Simulation summary

Q: What does BEEF-vdW give for CdHgO2 in Pmmn (remark: doubtful: the cell and its end members may not have kept one structure)?
A: The mixing energy relative to HgO and CdO in the Pnma structure is 68.62 meV per atom.